Q: What does MS-B86bl give for Ag3Cu (P-6m2) (remark: doubtful: it includes the strain energy of another functional's geometry)?
A: The formation enthalpy is 0.08 eV per atom.

Task: estimate the HSE06 result for a Zn dopant on a Li site in hexagonal LiBaSb (P63/mmc) (1 in 8).
Answer: calculated energy separation between the highest filled and lowest empty states 0.000 eV

Task: estimate the PET-OMat-S (machine-learned potential) result for orthorhombic Mo2W6Cr (Immm).
Answer: polycrystalline shear wave velocity 2.862 km s⁻¹ and elastic Debye temperature θD 380.7 K

Q: What does PBEsol+DMFT give for Hf2VCN2 (P3m1)?
A: The maximum long-time d-shell magnetic moment in the paramagnetic phase is 0.419 μB, the maximum equal-time d-shell moment is 1.846 μB and the quasiparticle mass renormalization is 1.370.